With WC, we obtain for YMnSi (P4/nmm) a net spin moment of 0.62 μ_B/atom.
Calculations on BaNi (P63/mmc) (on the lattice of BaPt) with r2SCAN meta-GGA yield a net spin moment of 0.00 μ_B/atom.
With AM05, we obtain for L12 CrNi3 (Pm-3m) a net spin moment of 0.54 μ_B/atom.
With DSH, we obtain for FeCuC5N6O (I4mm) (-1.2% biaxial strain in the (001) plane) a net spin moment of 0.07 μ_B/atom.
Calculations on AuRh (P-6m2) with r2SCAN+SOC yield a net spin moment of 0.49 μ_B/atom.
With DFT (PBEsol), we obtain for KFeO3 (R3) a net spin moment of 0.00 μ_B/atom.
With mTASK, we obtain for MgCdVO4 (Cm) a net spin moment of 0.14 μ_B/atom.
With DFT (PBEsol), we obtain for TiAu5 (Cmmm) (at 10 GPa) a net spin moment of 0.10 μ_B/atom.
Calculations on Heusler Co2MnTi (Fm-3m) with DFT (PBEsol) yield a net spin moment of 1.22 μ_B/atom.
Calculations on LiOsF6 (P312) with r2SCAN meta-GGA yield a net spin moment of 0.38 μ_B/atom.
With vdW-DF-C09, we obtain for HgRhF6 (R-3) a net spin moment of 0.12 μ_B/atom.
Calculations on FeB (Cmcm) with DFT-LDA yield a net spin moment of 0.68 μ_B/atom. Measurements on FeB (Pnma) find a saturation moment per atom of 0.56 μB (extrapolated to 0 K).
With r2SCAN+D3(BJ)-ATM, we obtain for Y2MoNbSi2 (P-4m2) a net spin moment of 0.21 μ_B/atom.
Calculations on Fe2BiSbO8 (Immm) (+2.4% uniaxial strain along [100], other dimensions held) with r2SCAN+rVV10 yield a net spin moment of 0.00 μ_B/atom.
With r2SCAN+SOC, we obtain for FePtF6 (R-3) a net spin moment of 0.50 μ_B/atom.
Calculations on Mn6GaSn2Si3 (Cmmm) (at 8 GPa) with r2SCAN meta-GGA yield a net spin moment of 0.77 μ_B/atom.